First-principles data

compound & symmetry & functional & result \\
\hline
rhombohedral NiBaS$_2$O$_8$ & R$\bar{3}$, #148 & DFT-PBEsol & absorption edge at α = 10 μm⁻¹ 3.167 eV; reflectance (589 nm) 9.312 %; n(589 nm) 1.878; extinction coefficient at 589 nm 0.008; n(193 nm) 2.030; extinction coefficient at 193 nm 0.157 \\
hexagonal SnPbTi$_4$ & P$\bar{6}$m2, #187 & DFT (LDA) & electronic density of states near the Fermi level (within about 0.2 eV) 0.679 states/eV per atom \\
rhombohedral Cu$_4$W & R$\bar{3}$m, #166 & PET-OMat-S (machine-learned potential) & volume 13.0 Å³ per atom \\
Er2CuO4 & I4/mmm, tetragonal & DFT-r2SCAN & electronic density of states near the Fermi level (within about 0.2 eV) 0.099 states/eV per atom; spin polarization P close to the Fermi level 6.22 %; largest single-site spin moment (m$_{max}$) 2.904 μ_B \\